Computed values

Compound & Space group & Method & Remark & Result \\
\hline
trigonal HgGeTeO$_{6}$ & P312 & r²SCAN & - & field gradient Vzz (Ge) 1.91 ×10²¹ V/m²; field gradient's asymmetry (Ge) 0.00; quadrupole coupling size (Ge) 9.06 MHz; highest NQR line (Ge) 1.51 MHz; field gradient Vzz (Te) 4.58 ×10²¹ V/m²; field gradient's asymmetry (Te) 0.00 \\
trigonal RbIrTeO$_{6}$ & P312 & r²SCAN & - & net moment 0.00 μB per atom \\
orthorhombic Ag$_{7}$Zn$_{2}$Ga$_{2}$ & Imm2 & r²SCAN & - & electrons per atom (filled shells, Ga 4p) 2.9; band centre from the Fermi level (filled shells, Ga 4p) -3.32 eV \\
orthorhombic La$_{5}$Si$_{2}$As$_{2}$ & Cmce & r²SCAN+rVV10 & - & net moment 0.13 μB per atom \\
monoclinic RbNdP$_{4}$O$_{12}$ & P2$_{1}$/c & HSE06 & 4f levels left out & calculated band gap 7.47 eV \\
CrSn2F11 & Iba2 & r²SCAN+U & - & volume 11.8 Å³ per atom \\
NaCoH2BP2O9 & P21/c & r²SCAN+U & - & bulk over shear modulus 1.92; longitudinal sound speed 6.07 km/s; transverse sound speed 3.37 km/s; mean sound speed 3.75 km/s; Debye temperature 508 K; minimum lattice thermal conductivity 1.5 W/(m K) \\
tetragonal Pd$_{4}$AgZn$_{15}$ & P4/mmm & r²SCAN & - & nearest neighbours (Pd–Zn) 2.68 Å; nearest neighbours (Zn–Zn) 2.68 Å; nearest neighbours (Ag–Zn) 2.72 Å \\
Sc2CoNiGa4 & Amm2 & r²SCAN & - & permittivity at 633 nm (ε1) -0.77; permittivity at 633 nm (ε2) 19 \\
orthorhombic Ca$_{3}$(BH$_{4}$)$_{3}$(BO$_{3}$) & Cmc2$_{1}$ & r²SCAN + SOC & - & valence spin splitting 0.00 meV; conduction spin splitting 0.00 meV \\
orthorhombic BaLa$_{3}$Al$_{2}$ & Pmc2$_{1}$ & r²SCAN & - & energy of formation -0.23 eV per atom \\
orthorhombic CoRh$_{4}$Pt$_{5}$ & Pmmm & r²SCAN & - & volume 14.3 Å³ per atom \\